{"formula": "Zr on Pd's site in amorphous Pd80Si20", "case": "mean over sites", "xc": "RPBE on r2SCAN geometries", "remark": "not checked against measurements; a learned potential made the glass; some hops differ from the host atom's; sites were chosen for an easy hop of the host's atom", "binding energy of the solute–V_Pd pair at neighbouring sites (positive = bound) [eV]": 0.03}